Simulation summary

Compound & Functional & Interfacial spacing d [Å] \\
\hline
TiAl (101) deposited on CaO (001) (rock salt type) & r2SCAN+rVV10 & 2.43 \\
Ni (111) deposited on BaWO4 (001) (scheelite type) & r2SCAN+rVV10 & 2.13 \\
Mo(110) on YF3(001) (β-YF3 structure) & r2SCAN+rVV10 & 2.07 \\
Ti (0001) deposited on NaF (001) (rock salt type) & r2SCAN+rVV10 & 2.47 \\
Sn (100) deposited on NaF (110) (rock salt type) & r2SCAN+rVV10 & 2.81 \\
Sb (0001) deposited on HfO2 (101) (tetragonal zirconia structure) & r2SCAN+rVV10 & 2.57 \\
Au (111) deposited on HfSiO4 (101) (zircon type) & r2SCAN+rVV10 & 2.55 \\
Rh (001) deposited on MgGa2O4 (001) (spinel type) & r2SCAN+rVV10 & 2.20 \\